At the TASK on r2SCAN geometries level, AlAs:S (F-43m, N_S = 3.4×10²⁰ cm⁻³, 1.56% of As sites) (without spin-orbit coupling, periodic arrangement of neutral dopant atoms, undoped bulk r2SCAN cell dimensions) (remark: the same calculation in HSE06 missed its lab check) shows a Fermi level relative to the valence band maximum of 2.648 eV, an electron conductivity effective mass of 0.361 mₑ and an unscreened plasma frequency of 1.14 eV.
According to DFT (r2SCAN), InAlP2 (P-4m2) containing 1.4×10²¹ Si atoms/cm³ in place of 12.5% of the In atoms (ordered alloy supercell, periodic charge-neutral doping, pristine r2SCAN lattice constants, SOC not included) (remark: the same calculation in HSE06 missed its lab check; the Fermi level is uncertain; the sampled k-points may miss some valleys) has a Fermi level relative to the valence band maximum of 2.200 eV.
At the LAK on r2SCAN geometries level, cubic BN (F-43m) with S on 3.12% of the N sites (2.7×10²¹ cm⁻³) (periodic array of neutral dopants, at the undoped r2SCAN lattice, no spin-orbit coupling) (remark: the same calculation in HSE06 missed its lab check) shows a Fermi level relative to the valence band maximum of 5.900 eV, an electron conductivity effective mass of 0.476 mₑ and an unscreened plasma frequency of 2.78 eV.
At the DFT (r2SCAN) level, cubic ZnS (F-43m) with I on 3.12% of the S sites (8.0×10²⁰ cm⁻³) (periodic array of neutral dopants, at the undoped r2SCAN lattice, no spin-orbit coupling) (remark: the same calculation in HSE06 missed its lab check; the sampled k-points may miss some valleys) shows a Fermi level relative to the valence band maximum of 3.676 eV, an optical band gap widening of 1.077 eV, an electron conductivity effective mass of 0.454 mₑ and an unscreened plasma frequency of 1.56 eV.
At the LAK on r2SCAN geometries level, H-substituted rutile GeO2 (P42/mnm) ([H] = 1.5×10²¹ cm⁻³, 2.08% of O sites) (without spin-orbit coupling, periodic arrangement of neutral dopant atoms, undoped bulk r2SCAN cell dimensions) (remark: the same calculation in HSE06 missed its lab check; the Fermi level is uncertain) shows a Fermi level relative to the valence band maximum of 3.957 eV and an optical band gap widening of 1.326 eV.